DFT results

Task: estimate the optB88-vdW//rev-vdW-DF2 result for the reaction CH3OH* + O* → CH3O* + OH* on the Ru(0001) surface (remark: not checked against measurements).
Answer: reaction energy for separately adsorbed reactants and products 0.05 eV

Q: What does r2SCAN+rVV10//rev-vdW-DF2 give for the reaction CH3C(O)CHC(CH2)O* + O* → CH2C(O)CHC(CH2)O* + OH* on the Mo(111) surface (remark: not checked against measurements)?
A: The reaction energy for separately adsorbed reactants and products is 0.19 eV.